Simulation summary

With r2SCAN + one-dimensional multiphonon theory with HSE06 coupling, we obtain for a titanium atom occupying a zirconium lattice site (TiZr) in monoclinic zirconium(IV) oxide (P2₁/c) (total magnetization (μB): 0 for q = 0, 1 for q = -1) (remark: from an extrapolated curve; near or past the s-wave limit, so it only shows fast capture; depends on where the coupling is taken; such values missed their lab check badly, and real capture can be far faster) a direct non-radiative multiphonon capture cross-section for electrons at room temperature, defect initially in charge state 0 of 5.4e-14 cm².
With r²SCAN, we obtain for In_Si defect near the interface between amorphous SiO₂ and the amorphous InGaZnO₄ beneath it (d = 2.1 Å from interface 1 into a-SiO₂, local coordination 4 × O) (remark: one site in one model; a metastable level in HSE06; includes a wider rearrangement of the stack; the same calculation in HSE06 missed its lab check) a 0/-1 CTL referenced to the VBM of amorphous InGaZnO₄ of 0.50 eV.
Calculations on the P21/c monoclinic phase of HfO₂ with Ce dopants occupying 12.5% of cation sites (epitaxially strained to the (111) plane of the polar phase at 0% biaxial strain, in its own lowest-energy orientation, single Hf₂₈Ce₄O₆₄ SQS) with HSE06 on r2SCAN+rVV10 geometries (remark: not checked against measurements; the monoclinic phase is strongly distorted) yield a HOMO offset relative to the polar Pca2_1 film, with levels aligned at the anions of -0.17 eV and a conduction band minimum relative to that of the polar Pca21 film (aligned at the anions) of -0.07 eV.
Calculations on the etch step (*N)3SiF + HF(g) + HF(g) → (*N)2SiF2 + *NH + HF(g) (HF breaking the Si-N back bond, with a second HF as the proton's relay) on amorphous Si₃N₄ slab bearing 4.3 NH₂ and 4.3 NH per square nanometer of surface (Si site with initial bond lengths Si-F 1.60 Å and Si-N 1.73, 1.76, 1.78 Å, breaking the 1.78 Å bond, 1.16 nm² cell) with rev-vdW-DF2//r2SCAN+rVV10 (remark: r2SCAN+rVV10 missed its lab check on barriers; a higher saddle may lie on the way; a proton is already shared or passed in the adsorbed state; its edge-sharing tetrahedra may be unusually reactive; one patch of a glass that a learned potential made; one site of one small amorphous model; the surface is metastable, as it has a lower form) yield a ΔE‡ relative to the adsorbed reactants of 0.81 eV.
With r²SCAN, we obtain for an O atom (bonded to 3 In; 3.09 Å from the defect) at an O vacancy (charge 0; the missing O was bonded to 3 In and 1 Ga; nearest metals Ga at 1.6 Å, In at 2.1 Å, In at 2.3 Å, In at 2.6 Å and In at 3.2 Å) in amorphous In-Ga-O with In:Ga = 1:1 (remark: not checked against measurements; a learned potential made the glass; with the core hole its sign may differ) an O 1s XPS binding energy shift (initial-state approximation) referenced to the mean of all O sites in the defect-free film of -0.49 eV and an initial-state oxygen 1s core-electron binding energy minus that of the same atom without the defect of 0.04 eV.
Calculations on interstitial oxygen beneath the stepped Rh(211) surface (adsorbate density 9.9 O nm⁻² (7/cell), lowest-energy subsurface position of the weakest-bound atom for depths down to 2.15 Å, remaining adsorbates on the surface) with rev-vdW-DF2 (remark: metastable, as a structure with another adatom moved lies lower) yield a height of O relative to the top atomic plane of the clean surface of -1.09 Å, a minimum O–Rh interatomic distance of 1.96 Å, a nearest-neighbor O–O distance between this atom and the rest of the layer of 2.74 Å and a Bader charge on O of -0.83 e.
With r²SCAN, we obtain for a magnesium–silicon defect pair (MgZn–SiZn) in zincite (zinc monoxide) (charge +2, Cs symmetry, local vibrational mode: the 6th highest of 9 found about its light atoms, mainly a stretch of O-Mg, in a phonon gap) (remark: further local modes may be missing) a kinetic energy distribution (KED) fraction for the Mg atom in the defect of 0.30, a kinetic energy distribution (KED) fraction for the most strongly contributing of 3 O atoms located 1.66 Å from the defect Si of 0.15, a fraction of the mode's kinetic energy on an O atom 1.66 Å from the defect's Si (2nd largest fraction among 3 such atoms) of 0.14, a fraction of the mode's kinetic energy on an O atom 1.66 Å from the defect's Si (3rd largest fraction among 3 such atoms) of 0.14, a squared amplitude of the normalised mass-weighted eigenvector on one O atom at a distance of 1.67 Å from the defect Si of 0.06 and a squared amplitude of the normalised mass-weighted eigenvector on one O atom at a distance of 1.96 Å from the defect Mg of 0.04.
Calculations on the removal of one surface atom as TiF4(g) on fluorinated anatase TiO2(001), with 4.7 terminal F per nm², after adsorbing 6.2 HF per nm² (1.28 nm² cell) with rev-vdW-DF2//r2SCAN+rVV10 (remark: not checked against measurements; a rebuilt layer, which a real surface needn't reach; an upper bound) yield a lowest-energy removal cost among the sites examined, any ligands taken off the surface of 2.11 eV.
With RPBE//rev-vdW-DF2, we obtain for the reaction N2O* → N2* + O* on Ru(0001) precovered with 9.8 O per nm² (1.02 nm² cell) (remark: the barrier may be too high, as the path starts above the reactants' lowest state) a forward barrier Ea,fwd, referenced to the adsorbed reactant of 0.72 eV, a reverse activation energy relative to the separately adsorbed products of 2.69 eV, an ETS relative to the gas-phase reactant of 0.65 eV and a transition-state destabilisation relative to the clean surface, both energies referenced to the gas (positive = less stable) of 0.78 eV.
With LC-ωPBE-D3(BJ)/SMD//B3LYP-D4, we obtain for the reaction in which H₂O₂ oxidises the Ge–Ge bond of the germanium model fragment GeH₂(GeH₃)-GeH₃ in an aqueous medium (no supplementary explicit waters, 1 mol·L⁻¹ etchant, one-step oxidation pathway) (remark: this method missed its lab check; a closed shell was kept, though an open one is lower; B3LYP-D4 and ωB97M-V disagree, so the saddle may be misplaced; ωB97M-V's barriers for Ge and SiGe are far above those from measured etch rates) a Gibbs free energy barrier at 25 °C (largest rise from the reactants or any preceding minimum) of 221.5 kJ mol⁻¹ and a log10(k_Eyring/s⁻¹) per bond at 25 °C with 1 mol/L etchant of -26.0.
Calculations on a silicon–yttrium defect pair (SiHf–YHf) in zircon-type hafnium(IV) silicate (q = -2, S = 1/2, approximately C1 symmetry) with HSE06 yield a total spin population on the Hf atoms of 0.01 electrons, a total spin population on the O atoms of 0.34 electrons, a total spin population on the Si atoms of 0.65 electrons and a total spin population on the Y atoms of 0.00 electrons.
Calculations on an In atom (bonded to 6 O; 2.85 Å from the defect) at interstitial H (charge +1; as a hydroxyl; nearest metals In at 2.6 Å, In at 2.7 Å, In at 2.8 Å, In at 2.9 Å and Ga at 3.1 Å) in amorphous InGaZnO_x (In/Ga/Zn molar ratio 4/2/3) with LAK on r2SCAN geometries (remark: such values missed their lab check, which had only other elements; a learned potential made the glass) yield a quadrupole coupling constant C_Q of ¹¹⁵In of 138 MHz.